DFT results

ωB97M-V//ωB97X-D3(BJ) predicts that gaseous LaO(OH) (name: hydroxooxolanthanum) has a proportion of La 6s character in the extra electron's orbital in the optimised anion structure of 58 %, a proportion of La 5d character in the extra electron's orbital in the optimised anion structure of 5 %, a share of the attached electron's orbital in the relaxed anion not accounted for by the isolated atoms' occupied shells of 35 % and an excess-electron orbital RMS radius (optimised anion) of 3.4 Å.
ωB97M-V//ωB97X-D3(BJ) gives gaseous La(OH)2 (name: dihydroxolanthanum) a proportion of La 6s character in the extra electron's orbital in the optimised anion structure of 73 %, a proportion of La 5d character in the extra electron's orbital in the optimised anion structure of 10 %, a share of the attached electron's orbital in the relaxed anion not accounted for by the isolated atoms' occupied shells of 16 % and an excess-electron orbital RMS radius (optimised anion) of 3.2 Å.